Computed values

| formula | space group | method | result |
|---|---|---|---|
| orthorhombic ScZr2NiCu2In3 | #38 | DFT (r2SCAN) | electrons per atom (filled shells, Cu 3d) 9.6; band centre from the Fermi level (filled shells, Cu 3d) -3.42 eV; electrons per atom (filled shells, In 5s) 1.2; band centre from the Fermi level (filled shells, In 5s) -6.23 eV; electrons per atom (filled shells, In 5p) 2.5; band centre from the Fermi level (filled shells, In 5p) -2.82 eV |
| tetragonal V2CrCoIr2Al2 | #115 | DFT (r2SCAN) | electrons per atom (filled shells, V 3d) 3.8; band centre from the Fermi level (filled shells, V 3d) -2.64 eV; electrons per atom (filled shells, Cr 3d) 5.2; band centre from the Fermi level (filled shells, Cr 3d) -2.14 eV; electrons per atom (filled shells, Co 3d) 7.9; band centre from the Fermi level (filled shells, Co 3d) -2.37 eV |
| orthorhombic scandium cobalt antimonide Sc6Co2Sb | #71 | DFT (r2SCAN) | electrons per atom (filled shells, Sc 3d) 1.9; band centre from the Fermi level (filled shells, Sc 3d) -1.62 eV; electrons per atom (filled shells, Co 3d) 8.0; band centre from the Fermi level (filled shells, Co 3d) -1.91 eV; electrons per atom (filled shells, Sb 5s) 1.6; band centre from the Fermi level (filled shells, Sb 5s) -10.45 eV |
| monoclinic Tl3PaGe2Te6 | #12 | r2SCAN+rVV10 | electrons per atom (filled shells, Ge 4s) 1.9; band centre from the valence band top (filled shells, Ge 4s) -6.96 eV; electrons per atom (filled shells, Ge 4p) 2.0; electrons per atom (filled shells, Te 5s) 1.7; band centre from the valence band top (filled shells, Te 5s) -10.80 eV; electrons per atom (filled shells, Te 5p) 4.2 |
| orthorhombic barium indium rhenium oxide Ba4InReO8 | #65 | DFT (r2SCAN) | electrons per atom (filled shells, Re 5d) 4.3; band centre from the valence band top (filled shells, Re 5d) -4.70 eV; electrons per atom (filled shells, O 2p) 5.1; band centre from the valence band top (filled shells, O 2p) -3.78 eV |
| rhombohedral barium rhodium rhenium oxide Ba4RhRe2O12 | #160 | DFT (r2SCAN) | electrons per atom (filled shells, O 2p) 4.9; band centre from the Fermi level (filled shells, O 2p) -4.83 eV |
| triclinic Fe5V(PO4)6 | #1 | r2SCAN+U | electrons per atom (filled shells, Fe 3d) 5.7; band centre from the valence band top (filled shells, Fe 3d) -6.15 eV; electrons per atom (filled shells, V 3d) 2.9; band centre from the valence band top (filled shells, V 3d) -3.92 eV; electrons per atom (filled shells, P 3p) 1.0; band centre from the valence band top (filled shells, P 3p) -6.28 eV |
| orthorhombic intermetallic HfPd3Au2 | #65 | DFT (r2SCAN) | electrons per atom (filled shells, Hf 5d) 2.8; band centre from the Fermi level (filled shells, Hf 5d) -3.60 eV; electrons per atom (filled shells, Pd 4d) 9.3; band centre from the Fermi level (filled shells, Pd 4d) -3.10 eV; electrons per atom (filled shells, Au 5d) 9.6; band centre from the Fermi level (filled shells, Au 5d) -4.78 eV |
| rhombohedral AlNb3(AsO4)6 | #146 | DFT (r2SCAN) | electrons per atom (filled shells, As 4p) 1.1; band centre from the valence band top (filled shells, As 4p) -4.80 eV; electrons per atom (filled shells, O 2p) 4.9; band centre from the valence band top (filled shells, O 2p) -2.40 eV |
| monoclinic intermetallic CaNiCu | #8 | DFT (r2SCAN) | electrons per atom (filled shells, Ni 3d) 9.0; band centre from the Fermi level (filled shells, Ni 3d) -1.58 eV; electrons per atom (filled shells, Cu 3d) 9.8; band centre from the Fermi level (filled shells, Cu 3d) -3.13 eV |
| triclinic indium selenide InSe3 | #1 | r2SCAN+rVV10 | electrons per atom (filled shells, In 5s) 1.1; band centre from the valence band top (filled shells, In 5s) -6.30 eV; electrons per atom (filled shells, In 5p) 1.6; electrons per atom (filled shells, Se 4p) 4.3; band centre from the valence band top (filled shells, Se 4p) -3.22 eV |
| monoclinic CoCr2Se3S | #8 | DFT (r2SCAN) | electrons per atom (filled shells, Co 3d) 7.5; band centre from the valence band top (filled shells, Co 3d) -2.93 eV; electrons per atom (filled shells, Cr 3d) 4.8; band centre from the valence band top (filled shells, Cr 3d) -2.50 eV; electrons per atom (filled shells, Se 4p) 4.6; band centre from the valence band top (filled shells, Se 4p) -3.40 eV |
| rhombohedral NiMn2Ti3(PO4)6 | #146 | r2SCAN+U | electrons per atom (filled shells, P 3p) 1.0; band centre from the valence band top (filled shells, P 3p) -5.76 eV; electrons per atom (filled shells, O 2p) 5.0; band centre from the valence band top (filled shells, O 2p) -3.56 eV |
| orthorhombic cesium lithium niobium telluride Cs2LiNbTe4 | #70 | r2SCAN+rVV10 | electrons per atom (filled shells, Cs 5p) 6.0; band centre from the valence band top (filled shells, Cs 5p) -8.45 eV; electrons per atom (filled shells, Nb 4d) 4.1; band centre from the valence band top (filled shells, Nb 4d) -2.10 eV; electrons per atom (filled shells, Te 5s) 1.8; band centre from the valence band top (filled shells, Te 5s) -10.20 eV |
| monoclinic rubidium lead tin bromide Rb2PbSnBr6 | #14 | r2SCAN+rVV10 | electrons per atom (filled shells, Rb 4p) 6.0; band centre from the valence band top (filled shells, Rb 4p) -10.71 eV; electrons per atom (filled shells, Pb 6s) 2.0; band centre from the valence band top (filled shells, Pb 6s) -7.57 eV; electrons per atom (filled shells, Pb 6p) 1.4; electrons per atom (filled shells, Sn 5s) 1.9 |
| C15H8Cl5NO | P-1 | r2SCAN+rVV10 | electrons per atom (filled shells, N 2p) 3.5; band centre from the valence band top (filled shells, N 2p) -3.55 eV; electrons per atom (filled shells, Cl 3p) 5.0; band centre from the valence band top (filled shells, Cl 3p) -3.83 eV |
| monoclinic yttrium tungsten oxide Y2W2O9 | #14 | DFT (r2SCAN) | electrons per atom (filled shells, Y 4d) 1.1; band centre from the valence band top (filled shells, Y 4d) -3.08 eV; electrons per atom (filled shells, W 5d) 3.0; band centre from the valence band top (filled shells, W 5d) -4.30 eV; electrons per atom (filled shells, O 2p) 4.8; band centre from the valence band top (filled shells, O 2p) -2.42 eV |
| LiV2B6 | P6/mmm | DFT (r2SCAN) | electrons per atom (filled shells, V 3d) 3.8; band centre from the Fermi level (filled shells, V 3d) -2.98 eV; electrons per atom (filled shells, B 2p) 2.6; band centre from the Fermi level (filled shells, B 2p) -4.98 eV |
| tetragonal intermetallic Rh3IrIn4 | #123 | DFT (r2SCAN) | electrons per atom (filled shells, Rh 4d) 8.5; band centre from the Fermi level (filled shells, Rh 4d) -2.42 eV; electrons per atom (filled shells, Ir 5d) 8.2; band centre from the Fermi level (filled shells, Ir 5d) -2.67 eV; electrons per atom (filled shells, In 5s) 0.9; band centre from the Fermi level (filled shells, In 5s) -7.02 eV |
| ScPd2Au6 | C2/m | DFT (r2SCAN) | electrons per atom (filled shells, Sc 3d) 1.8; band centre from the Fermi level (filled shells, Sc 3d) -3.18 eV; electrons per atom (filled shells, Pd 4d) 9.4; band centre from the Fermi level (filled shells, Pd 4d) -2.65 eV; electrons per atom (filled shells, Au 5d) 9.7; band centre from the Fermi level (filled shells, Au 5d) -4.53 eV |
| orthorhombic intermetallic ZrTi2Al3 | #65 | DFT (r2SCAN) | electrons per atom (filled shells, Zr 4d) 3.4; band centre from the Fermi level (filled shells, Zr 4d) -1.77 eV; electrons per atom (filled shells, Ti 3d) 2.9; band centre from the Fermi level (filled shells, Ti 3d) -1.49 eV; electrons per atom (filled shells, Al 3p) 2.3; band centre from the Fermi level (filled shells, Al 3p) -2.88 eV |
| orthorhombic lead scandium neptunium oxide PbSc2NpO8 | #65 | DFT (r2SCAN) | electrons per atom (filled shells, Np 6d) 1.6; band centre from the valence band top (filled shells, Np 6d) -3.71 eV; electrons per atom (filled shells, Np 5f) 3.6; band centre from the valence band top (filled shells, Np 5f) -1.64 eV; electrons per atom (filled shells, O 2p) 4.8; band centre from the valence band top (filled shells, O 2p) -2.39 eV |
| Sr5Mg19Si12 | P-62m | DFT (r2SCAN) | electrons per atom (filled shells, Si 3p) 4.5; band centre from the Fermi level (filled shells, Si 3p) -2.16 eV |
| monoclinic cesium copper manganese chloride Cs3CuMn2Cl9 | #12 | r2SCAN+U+rVV10 | electrons per atom (filled shells, Cs 5p) 6.0; band centre from the valence band top (filled shells, Cs 5p) -6.40 eV; electrons per atom (filled shells, Cu 3d) 9.4; band centre from the valence band top (filled shells, Cu 3d) -1.90 eV; electrons per atom (filled shells, Mn 3d) 5.2; band centre from the valence band top (filled shells, Mn 3d) -3.08 eV |
| monoclinic C12H8N6 | #14 | r2SCAN+rVV10 | electrons per atom (filled shells, C 2p) 2.7; band centre from the valence band top (filled shells, C 2p) -5.23 eV; electrons per atom (filled shells, H 1s) 0.7; band centre from the valence band top (filled shells, H 1s) -5.94 eV; electrons per atom (filled shells, N 2p) 3.3; band centre from the valence band top (filled shells, N 2p) -4.19 eV |
| hexagonal intermetallic ZrNiAl | #189 | DFT (r2SCAN) | electrons per atom (filled shells, Zr 4d) 3.1; band centre from the Fermi level (filled shells, Zr 4d) -2.36 eV; electrons per atom (filled shells, Ni 3d) 8.8; band centre from the Fermi level (filled shells, Ni 3d) -2.41 eV; electrons per atom (filled shells, Al 3p) 2.5; band centre from the Fermi level (filled shells, Al 3p) -2.95 eV |
| tetragonal lithium lanthanum platinum germanide LiLa2Pt4Ge3 | #115 | DFT (r2SCAN) | electrons per atom (filled shells, Ge 4s) 1.4; band centre from the Fermi level (filled shells, Ge 4s) -9.19 eV; electrons per atom (filled shells, Ge 4p) 2.9; band centre from the Fermi level (filled shells, Ge 4p) -3.60 eV |
| rhombohedral yttrium ruthenium germanide Y2Ru3Ge | #166 | DFT (r2SCAN) | electrons per atom (filled shells, Y 4d) 2.1; band centre from the Fermi level (filled shells, Y 4d) -2.44 eV; electrons per atom (filled shells, Ru 4d) 7.3; band centre from the Fermi level (filled shells, Ru 4d) -2.45 eV; electrons per atom (filled shells, Ge 4s) 1.3; band centre from the Fermi level (filled shells, Ge 4s) -9.69 eV |
| Na2Bi5AuO11 | P4/mbm | DFT (r2SCAN) | electrons per atom (filled shells, Bi 6s) 1.6; band centre from the valence band top (filled shells, Bi 6s) -8.94 eV; electrons per atom (filled shells, Bi 6p) 1.3; band centre from the valence band top (filled shells, Bi 6p) -4.00 eV; electrons per atom (filled shells, Au 5d) 8.8; band centre from the valence band top (filled shells, Au 5d) -4.60 eV |
| hexagonal titanium indium antimonide Ti10In3Sb3 | #189 | DFT (r2SCAN) | electrons per atom (filled shells, Sb 5s) 1.5; band centre from the Fermi level (filled shells, Sb 5s) -10.52 eV; electrons per atom (filled shells, Sb 5p) 3.7; band centre from the Fermi level (filled shells, Sb 5p) -3.93 eV |
| AgCuCr4Se8 | F-43m | DFT (r2SCAN) | electrons per atom (filled shells, Se 4p) 4.6; band centre from the Fermi level (filled shells, Se 4p) -2.94 eV |
| tetragonal intermetallic Ca3Pd2Au | #123 | DFT (r2SCAN) | electrons per atom (filled shells, Pd 4d) 9.7; band centre from the Fermi level (filled shells, Pd 4d) -2.72 eV; electrons per atom (filled shells, Au 5d) 9.8; band centre from the Fermi level (filled shells, Au 5d) -4.77 eV |